the reaction Mo(NH3)(PF3)3* → Mo(PF3)3* + NH3* on Mo/N-terminated β-Mo2N(001) by harmonic transition-state theory on optB88-vdW//rev-vdW-DF2 (remark: the same calculation in rev-vdW-DF2 missed its lab check on barriers; the program warned about an electronic state) -> log10 k<sub>b</sub> (s⁻¹ per site, unit coverages) at 300 °C 8.8
antipolar orthorhombic (Pbca) ZrO2 with La on 6.25% of the cation sites, Sc on 6.25% of the cation sites and compensating vacancies on 3.12% of the O sites, stress-free, one quasi-random Zr28La2Sc2O62 cell by DFT (LDA) (remark: not checked against measurements) -> min(a<sub>pc</sub>, b<sub>pc</sub>, c<sub>pc</sub>) 5.004 angstrom, b<sub>pc</sub> (a<sub>pc</sub> ≤ b<sub>pc</sub> ≤ c<sub>pc</sub>) 5.079 angstrom, largest of the three pseudocubic cell lengths 5.222 angstrom
amorphous SiO2 with 4.1 OH per nm², band of the C-H stretch of CH bonded to two C and Ru (4 modes per cell) at the reacting site before the step O-H* + O-Ru(EtCp)* → (O)2Ru* + EtCpH (earlier: Ru(EtCp)(dmpd) binds at O-H and loses dmpd as Hdmpd; dmpd = 2,4-dimethylpentadienyl), 1.5 nm² cell by r2SCAN+rVV10 (remark: such values missed their lab check in r2SCAN+rVV10; one small patch, and a learned potential made the glass) -> lowest harmonic normal-mode frequency within the band 3195 cm-1, harmonic frequency ω of the band's highest-frequency mode 3221 cm-1
non-crystalline Ga-Zn oxide of metal composition Ga:Zn = 2:1, O atom (bonded to 1 Ga and 2 Zn; 3.22 Å from the defect) at an O vacancy (charge +2; the missing O was bonded to 2 Ga and 1 Zn; nearest metals Zn at 2.2 Å, Ga at 2.7 Å, Ga at 3.3 Å, Ga at 3.5 Å and Zn at 3.5 Å) by DFT-r2SCAN (remark: not checked against measurements; a learned potential made the glass; without the cell's charged background, about 0.2 eV higher per unit of positive charge; with the core hole its sign may differ) -> ΔE<sub>B</sub>(O 1s, initial state) with respect to the pristine-film O average -0.40 eV, O 1s binding energy shift in the initial-state approximation, relative to the same atom without the defect 0.38 eV
non-crystalline Ga-Zn oxide of metal composition Ga:Zn = 1:2, O atom (bonded to 1 Ga and 3 Zn; 2.93 Å from the defect) at an O vacancy holding two H (charge +2; as one H on metal and a hydroxyl; the missing O was bonded to 1 Ga and 3 Zn; nearest metals Zn at 1.7 Å, Zn at 2.0 Å, Zn at 2.9 Å, Ga at 3.0 Å and Zn at 3.1 Å) by DFT-r2SCAN (remark: such values missed their lab check; a learned potential made the glass; includes a lasting rearrangement of the glass; the sign means little, as η is near 1) -> ¹⁷O quadrupolar coupling constant C_Q 3.78 MHz, quadrupolar asymmetry parameter η<sub>Q</sub> 0.91
near-interface N vacancy in Al<sub>2</sub>O<sub>3</sub>/Al<sub>0.25</sub>Ga<sub>0.75</sub>N(0001), 0.9 Å into the Al0.25Ga0.75N from interface 2, the N face, (000-1), of Al0.25Ga0.75N against Al2O3, at a site bonded to 1 Al + 3 Ga by TASK (remark: one site in one model; shallow levels aren't counted; the defect moves or rebonds away from this site; includes a wider rearrangement of the stack) -> lowest-energy charge state with the Fermi level at the Al<sub>0.25</sub>Ga<sub>0.75</sub>N valence band edge 3 e, q(E<sub>F</sub> = E<sub>CBM</sub>), Al<sub>0.25</sub>Ga<sub>0.75</sub>N 0.00 e
m-hafnium dioxide, Sc<sub>Hf</sub>–W<sub>Hf</sub> complex, charge -1, spin 1, about C1 symmetry, nucleus: O with 2 Hf at 2.04 to 2.10 Å and 1 W at 2.06 Å, 2.06 Å from the atom with the most spin by DFT-HSE06 -> Fermi contact hyperfine coupling a<sub>iso</sub> of ¹⁷O 2.31 MHz, uniaxial hyperfine constant b of the oxygen-17 nucleus (A∥ = a + 2b) -2.99 MHz, ¹⁷O quadrupole coupling constant -2.89 MHz, electric field gradient asymmetry parameter 0.37, net unpaired spin inside the atomic Voronoi polyhedron 0.084 electrons, l = 0 projected spin population in the atom's PAW sphere -0.001 electrons
H-terminated Ge(100)-(2×1) (one H per dimer atom), Sn atom (in C6H18N3Sn; bonded to 3 N, and to Ge of the surface) of the adsorbed product of the step Ge-H* + Sn(NMe2)4 → Ge-Sn(NMe2)3* + HNMe2, coverage 0.78 per nm² by HSE06 ΔSCF on r2SCAN+rVV10 geometries (remark: its lab check passed, but had no case like this; its calibration, in a metal, may not carry over; the product may have lower forms) -> Sn 3d5/2 core-level binding energy (CLBE, from the surface's pre-adsorption vacuum level, aligned to one measured peak) 490.17 eV